formula, symmetry, theory, remark, result
TiSiC2, #156, MS2, doubtful: it includes the strain energy of another functional's geometry, formation energy per atom -0.09 eV/atom
Zn2HfGeO6, #146, MACE-MPA-0 (machine-learned potential), doubtful, alloy formation enthalpy from the R3c parent compounds ZnHfO3 and ZnGeO3 -3.224 meV atom⁻¹
BAlN2, #31, PBEsol, -, mass density 3.415 g cm⁻³; average nearest-neighbor distance 1.636 Å; a 2.821 Å; length of lattice vector b 5.044 Å; c-axis length 4.498 Å; average distance d_avg from B to the 4 nearest atoms 1.636 Å
KLaSi2O6, Pmn21, PBE+D3(BJ), doubtful: it includes the strain energy of another functional's geometry, formation energy per atom -2.61 eV/atom